Computed values

Y2RhGa3 in P63/mmc, (10-10) surface, 4.7 Å film / r2SCAN+rVV10 / work function: 3.0 eV
Fe$_{10}$Si, thin (100)-oriented layer, about 10 Å thick, with Ni for the outermost Fe / optPBE-vdW / work function: 4.7 eV
Co$_2$BaN$_2$ (101) in I4/mcm, 10.0 Å film / HSE / work function: 3.3 eV
NiTe (nickel(II) telluride) in R3m, (11$\bar{2}$0) facet, 10.3 Å film / GGA-PBEsol / work function: 4.7 eV
AlCuCa (100) in Pnma, 10.5 Å film / r²SCAN / work function: 3.9 eV
ZnPdMg$_3$, thin (110)-oriented layer, about 9 Å thick (on the ordered crystal's own axes), with Cd for the outermost Mg / r²SCAN / work function: 3.9 eV
MnFe3 in I4/mmm, (100) surface, 6.9 Å film / r²SCAN (remark: doubtful) / work function: 4.5 eV
Y3Pt2Ga4 in C2/m, (001) surface, 15.4 Å film / GGA-PBEsol / work function: 4.0 eV